Within r2SCAN meta-GGA, Ti5Sn2C3 (R-3m, #166) is found to have a mean energy of the filled carbon 2p states measured from the Fermi level of -3.65 eV.